Calculated properties

With PBEsol, we obtain for La$_{2}$AsBi (#166) a ΔH$_{f}$ of -1.28 eV/atom.